Calculated properties

| compound | symmetry | case | theory | remark | result |
|---|---|---|---|---|---|
| Ga4In2Ni6Zr (0001) | P6/mmm | - | r²SCAN | on (0001), C next to In, H to Ni | r2SCAN dissociative adsorption energy of CH4 (adjacent fragments) -0.15 eV |
| CsRu4Ge3 | P4/mmm | - | a learned potential, on a structure that the potential relaxed and DFT didn't | - | volume of the MLFF-optimized structure without DFT optimization 21.25 Å^3/atom; MLIP formation energy (MLIP-relaxed structure, no DFT relaxation) 0.129 eV/atom; energy relative to competing phases from a machine-learning potential, on a geometry optimized with the potential but not with DFT 380 meV per atom |
| Ag3BFe2 | P-3m1 | - | r²SCAN | the magnetic order is undecided | maximum on-site magnetic moment 2.26 μ_B; magnetization 0.63 T; magnitude of the spin polarization at the Fermi level 56 %; FM stabilisation energy against the most favourable competing order 1 meV per magnetic atom |
| Sc6(CN2)3N4 | C2/m | - | r²SCAN | - | volume per atom 12.7 Å^3/atom |
| Cu3O12Ta4 (3 1 0) | Im-3 | - | r²SCAN | - | surface energy σ 1.27 J/m^2 |
| In14NbTe14 | P-1 | (1-10) surface | r2SCAN+rVV10 | - | surface energy σ 0.43 J/m^2 |
| BeMg3Te4 | Pmn21 | Cu at the Mg position (CuMg) | r2SCAN, against HSE06's band edges | - | Cu acceptor level above the valence band maximum 1.23 eV; depth of the deepest CTL from the closest band edge 1.23 eV |
| N6Pa3Y | Ia-3 | - | r²SCAN | - | volume per atom 15.9 Å^3/atom |
| N2PoZr2 | P21/m | - | r²SCAN | another defect is cheaper | lowest antisite pair formation energy 9.94 eV |
| OSnTa7 | I-4m2 | - | r²SCAN | - | magnetic moment 0.00 μ_B/atom |
| o-B3Ni4 (0 1 3) | - | without spin polarization | r²SCAN | - | surface energy σ 2.22 J/m^2 |
| Hf8Se9Si7 | P-4m2 | - | r2SCAN+rVV10 | - | formation energy per atom -1.10 eV/atom |
| Ba2O3Sr | Immm | - | HSE | - | computed VBM–CBM gap 3.54 eV |
| N2Te3Y4 | Pnnm | - | r²SCAN | - | volume per atom 26.0 Å^3/atom |
| AlO5W | C2/c | - | r2SCAN+U | - | theoretical density 5.07 g cm⁻³; energy relative to competing phases 207 meV per atom |
| ordered MnSb0.5As0.5 | P-6m2 | - | r²SCAN | - | formation energy per atom -0.30 eV/atom |
| Ti3Sn2C2 | R-3m | - | r²SCAN | - | volume per atom 14.8 Å^3/atom |
| F2Ga5InO8 (0 0 1) | C2/m | - | r2SCAN+rVV10 | - | ionisation energy I at the semilocal level 9.18 eV; electron affinity χ from a semilocal functional 6.56 eV |
| bismuth indate | Pnma | - | HSE | with spin-orbit coupling | energy relative to competing phases 69 meV per atom |
| MoTaTe4 | Pmn21 | - | r2SCAN+D4 | - | modulus of rigidity 22 GPa; modulus of elasticity 57 GPa |
| Ti2BO | Cmcm | (010) surface, sites: 1 | RPA, on RPBE's structures | - | adsorption energy ΔE_ads of H at the random-phase approximation (RPA) level 0.10 eV |
| Mg8TiHg6Zn | Pmm2 | - | r²SCAN | - | maximum on-site magnetic moment 1.06 μ_B; magnetization 0.00 T; magnitude of the spin polarization at the Fermi level 0.00 %; FM stabilisation energy against the most favourable competing order -43 meV per magnetic atom |
| AsGdGe39S7Se32 | P1 | - | r²SCAN | - | formation energy per atom -0.21 eV/atom |
| SrCu2O2 | I41/amd | - | r2SCAN+rVV10 | - | bulk elastic modulus 87 GPa |
| Ba6Ga2O9 | I4/m | - | the study of doping limits (r2SCAN, against HSE06's band edges) | - | p-type pinning level E_pin − E_VBM 0.59 eV; n-type dopability limit below the conduction-band minimum (CBM) 1.05 eV |
| CaMg3Be4Si8P16 | P1 | - | LAK | - | theoretical density 2.33 g cm⁻³; energy relative to competing phases 99 meV per atom |
| dinitrogen oxide | Pnma | - | HSE | - | computed direct gap Eg^dir 7.59 eV |
| MgO8Ta2Zr | C2/c | - | r²SCAN | - | computed direct gap Eg^dir 4.75 eV |
| Pb3Pd5 | Cmcm | - | r²SCAN | - | theoretical density 12.52 g cm⁻³; cohesive energy of the solid 3.88 eV/atom; N(EF) 0.499 per eV per atom |
| LaNaO7Ta2 | Ima2 | - | r²SCAN | - | magnetic moment 0.00 μ_B/atom |
| Pt3Sn2 | Ibam | - | r²SCAN | - | volume per atom 19.0 Å^3/atom |
| Co3Ge2 | R-3m | - | r²SCAN | - | maximum on-site magnetic moment 1.14 μ_B; magnetization 0.00 T; magnitude of the spin polarization at the Fermi level 0.00 %; FM stabilisation energy against the most favourable competing order -28 meV per magnetic atom |